First-principles data

SCAN+rVV10 run on SnB2O3Br2 in P31m, #157 finished: ΔH_f = -1.5 eV atom⁻¹
GGA-PBEsol run on Nb3Hg in Pm-3n finished: volumetric mass density = 11.12 g cm⁻³, average nearest-neighbor distance = 2.693 Å, lattice parameter a = 5.231 Å, avg. NN distance at the Nb site (14 neighbors) = 3.039 Å
GGA-PBEsol run on AgZr2Sn in I4/mmm, #139 (remark: doubtful) finished: out-of-plane (c-axis) ρλ product = 23.42 10⁻¹⁶ Ω m²
r²SCAN run on RuPt2 in I4/mmm, #139 finished: average volume per atom = 15 Å³ per atom
GGA-PBEsol run on Y4Ru3Pd in P4/mmm, #123 finished: density of states within about 0.2 eV of the Fermi energy = 0.504 states/eV per atom, arithmetic mean of the Voigt and Reuss shear moduli = 47.64 GPa, VRH-averaged elastic modulus E = 126.2 GPa, C11 = 181.8 GPa, C12 = 99.36 GPa, C13 = 79.52 GPa
GGA-PBEsol run on TaZr3CN3 in Pmm2, #25 finished: average volume per atom = 12 Å³ per atom
MACE-MPA-0 (machine-learned potential) run on LuOsH6 in R-3m, #166 finished: ΔH_f = -0.2 eV atom⁻¹
GGA-PBEsol run on ScNiF6 in R-3, #148, under 6 GPa pressure (remark: doubtful; without LO-TO splitting) finished: highest Γ-point phonon frequency = 612 cm^-1
HSE06+D3(BJ) run on LaIBr2 in Cmc21, +2% uniaxial strain along [100], other dimensions held finished: computed minimum vertical band gap = 3.653 eV, strain energy = 2.454 meV per atom, axial stress under uniaxial loading (tensile positive) = 1.186 GPa
GGA-PBEsol run on Ga2Al4InP7 in Cm finished: compression modulus = 83 GPa
LDA run on full-Heusler TiRu2Sn finished: density of states within about 0.2 eV of the Fermi energy = 0.125 states/eV per atom, mean magnitude of the group velocity on the Fermi surface = 2.116 10⁵ m/s
PET-OMat-S (machine-learned potential) run on GaAl3P2As2 in Amm2 finished: Tr(κ_L)/3 at 300 K = 34.86 W m⁻¹ K⁻¹, average lattice thermal conductivity of the isotopically pure crystal at 300 K = 35.41 W m⁻¹ K⁻¹
r2SCAN+rVV10 run on Pb3SnS4 in Amm2, -0.8% biaxial strain in the (001) plane finished: average volume per atom = 25 Å³ per atom
HSE run on Nb2Mo2CN2 in Imm2, #44 finished: average volume per atom = 11 Å³ per atom
r²SCAN run on Ag3AuC4N4S4 in Pm, #6 finished: average volume per atom = 20 Å³ per atom
WC run on Ba2ZnCd3O6 in C2 finished: conduction-band effective mass = 0.23 m_0
GGA-PBEsol run on Sc2MgS4 in R3m, #160 (remark: without LO-TO splitting) finished: highest Γ-point phonon frequency = 419 cm^-1
GGA-PBEsol run on NbWCuAl3 in R3m, #160 finished: compression modulus = 180 GPa
r²SCAN run on Pt4GaSn in P4/mmm, #123 finished: volumetric mass density = 14.96 g cm⁻³, average nearest-neighbor distance = 2.564 Å, lattice parameter a = 3.969 Å, c = 6.828 Å, avg. NN distance at the Sn site (8 neighbors) = 2.703 Å
HSE run on Al3N2P in I-4m2, #119 finished: average volume per atom = 13 Å³ per atom
r²SCAN run on VCr3 in Fm-3m finished: polycrystalline longitudinal elastic wave velocity v_l = 7.411 km s⁻¹, polycrystalline transverse sound velocity = 3.791 km s⁻¹, θ_D from elastic constants = 557.9 K
LDA run on Ag2SiS2Te in Imm2, #44 (remark: doubtful: it includes the strain energy of another functional's geometry) finished: ΔH_f = -0.3 eV atom⁻¹
r²SCAN run on Rh4Ga3Ge in P4/mmm, #123 finished: density of states within about 0.2 eV of the Fermi energy = 0.359 states/eV per atom, arithmetic mean of the Voigt and Reuss shear moduli = 56.12 GPa, VRH-averaged elastic modulus E = 154.3 GPa, C11 = 327.2 GPa, C12 = 101.2 GPa, C13 = 186.3 GPa
rVV10 run on Bi3GaSe6 in R3m, #160 finished: ΔH_f = -0.4 eV atom⁻¹